| Compound | System | Method | Remark | Segregation energy from the same sort of site in bulk CoSi2 (negative if bound) (most stable site) [eV] |
|---|---|---|---|---|
| fluorite CoSi$_{2}$ Σ3 (112)[1$\bar{1}$0] symmetric tilt grain boundary with Cl replacing Si | boundary loaded with 0.96 solute atoms per nm² | RPBE | not checked against measurements | -0.99 |